First-principles data

bare Ru(0001) surface, reaction [C6H5S]* + Ru(tmm)(CO)3 → [C6H5S]Ru(tmm)(CO)2* + CO (Ru(tmm)(CO)3 = tricarbonyl(trimethylenemethane)ruthenium) at a full inhibitor layer of benzenethiol (bound by PhSH → C6H5S* + ½ H2; 1.9 per nm²), 1.57 nm² cell, gas at 10 Pa | transition-state theory on optB88-vdW//r²SCAN+rVV10 (remark: not checked against measurements; from a constrained structure, not a true saddle; with estimated vibrations) | log10 of the net rate per site in s⁻¹, ignoring competing reactions (150 °C) -6.7 | log10 of the net rate per site in s⁻¹, ignoring competing reactions (250 °C) -5.7 | log10 of the net rate per site in s⁻¹, ignoring competing reactions (350 °C) -4.9
bare amorphous HfO2 substrate, reaction MoF6 → MoF5* + F*, 1.19 nm² cell, gas at 10 Pa | transition-state theory on optB88-vdW//r²SCAN+rVV10 (remark: r2SCAN+rVV10 missed its lab check on sticking probabilities; a higher saddle may lie on the way; a lower, reacted state exists; an upper limit; includes a rearrangement of the surface; no saddle was found; one patch of a glass that a learned potential made) | log10 of the net rate per site in s⁻¹, ignoring competing reactions (150 °C) 4.2 | log10 of the net rate per site in s⁻¹, ignoring competing reactions (250 °C) 4.2 | log10 of the net rate per site in s⁻¹, ignoring competing reactions (350 °C) 4.2 | log10 of the net rate per site in s⁻¹, ignoring competing reactions (450 °C) 4.1
a-Al2O3 with a surface OH coverage of 7.2 per nm², reaction GaCl3 → GaCl2* + Cl* at a full inhibitor layer of aniline (bound by aniline + OH* → C6H6N* + H2O; 4.5 per nm²), less one molecule per cell,, 1.11 nm² cell, gas at 10 Pa | transition-state theory on optB88-vdW//r²SCAN+rVV10 (remark: not checked against measurements; from a constrained structure, not a true saddle; one patch of a glass that a learned potential made; the product can fall back, so it assumes a further step that takes 1 s; the slab has a lower form; the top may be a constrained point on the way into the layer; with estimated vibrations) | log10 of the net rate per site in s⁻¹, ignoring competing reactions (150 °C) 1.4 | log10 of the net rate per site in s⁻¹, ignoring competing reactions (250 °C) -0.7 | log10 of the net rate per site in s⁻¹, ignoring competing reactions (350 °C) -2.7
SiO2(101) (α-cristobalite, NH2 coverage 4.9 nm⁻²), reaction Ru(tmm)(CO)3 → Ru(tmm)(CO)2* + CO (Ru(tmm)(CO)3 = tricarbonyl(trimethylenemethane)ruthenium), 1.63 nm² cell, gas at 10 Pa | transition-state theory on rev-vdW-DF2//r²SCAN+rVV10 (remark: this method missed its lab check on sticking probabilities; a lower path may exist; the slab has a lower form; the surface is metastable, as it has a lower form) | log10 of the net rate per site in s⁻¹, ignoring competing reactions (150 °C) -13.9 | log10 of the net rate per site in s⁻¹, ignoring competing reactions (250 °C) -11.2 | log10 of the net rate per site in s⁻¹, ignoring competing reactions (350 °C) -9.4 | log10 of the net rate per site in s⁻¹, ignoring competing reactions (450 °C) -8.1
clean TiN(100) surface, reaction [C7H6O]* + Mo(CO)6 → [C7H6O]Mo(CO)5* + CO at a full inhibitor layer of benzaldehyde (bound by benzaldehyde → benzaldehyde*; 2.2 per nm²), 1.78 nm² cell, gas at 10 Pa | transition-state theory on optB88-vdW//r²SCAN+rVV10 (remark: not checked against measurements; a higher saddle may lie on the way; its electronic state is in doubt; no saddle was found; other bonds change too; the products lie above the transition state; with estimated vibrations) | log10 of the net rate per site in s⁻¹, ignoring competing reactions (150 °C) -2.5 | log10 of the net rate per site in s⁻¹, ignoring competing reactions (250 °C) -2.3 | log10 of the net rate per site in s⁻¹, ignoring competing reactions (350 °C) -2.1
bare W(110) surface, reaction C3H7Si* → C3H7* + Si* at a full inhibitor layer of trichloro(propyl)silane (bound by Si(nPr)Cl3 → SiC3H7* + 3 Cl*; 1.3 per nm²), 1.48 nm² cell | transition-state theory on optB88-vdW//r²SCAN+rVV10 (remark: r2SCAN+rVV10 missed its lab check on layers' densities and losses; the product can fall back, so it assumes a further step that takes 1 s; the products may lie far above their lowest places; with estimated vibrations) | log10 of the net rate per site in s⁻¹, ignoring competing reactions (150 °C) -14.1 | log10 of the net rate per site in s⁻¹, ignoring competing reactions (250 °C) -11.4 | log10 of the net rate per site in s⁻¹, ignoring competing reactions (350 °C) -9.6 | log10 of the net rate per site in s⁻¹, ignoring competing reactions (450 °C) -8.3
bare Cu(111), reaction HfCp(NMe2)3 → Hf(C5H5)(NMe2)2* + NMe2* (HfCp(NMe2)3 = (cyclopentadienyl)tris(dimethylamido)hafnium) at a full inhibitor layer of butanoic acid (bound by nPrCOOH → C4H7O2* + ½ H2; 6.1 per nm²), less one molecule per cell,, 1.48 nm² cell, gas at 10 Pa | transition-state theory on rev-vdW-DF2//r²SCAN+rVV10 (remark: not checked against measurements; a higher saddle may lie on the way; a surface atom is drawn up, over an unknown barrier; an unconfirmed saddle; the product can fall back, so it assumes a further step that takes 1 s; with estimated vibrations) | log10 of the net rate per site in s⁻¹, ignoring competing reactions (150 °C) -48.1 | log10 of the net rate per site in s⁻¹, ignoring competing reactions (250 °C) -42.2 | log10 of the net rate per site in s⁻¹, ignoring competing reactions (350 °C) -38.2
β-Si3N4(0001) with 6.0 Si-H and 6.0 NH per nm², reaction N-H* + Ru(tmm)(CO)3 → N-Ru(CO)3(tmm·H)* (Ru(tmm)(CO)3 = tricarbonyl(trimethylenemethane)ruthenium), 1.50 nm² cell, gas at 10 Pa | transition-state theory on r²SCAN+rVV10 (remark: this method missed its lab check on sticking probabilities; with estimated vibrations) | log10 of the net rate per site in s⁻¹, ignoring competing reactions (150 °C) -30.7 | log10 of the net rate per site in s⁻¹, ignoring competing reactions (250 °C) -25.1 | log10 of the net rate per site in s⁻¹, ignoring competing reactions (350 °C) -21.4 | log10 of the net rate per site in s⁻¹, ignoring competing reactions (450 °C) -18.6